Calculated properties

Compound, Space group, Case, Theory, Calculated widest gap in the density of states around E_F [eV], Calculated energy separation between the highest filled and lowest empty states [eV]
CaC2N2S2, C2/c, "Y_Ca, x_Y = 25%", hybrid DFT (HSE06), 3.784, 0.000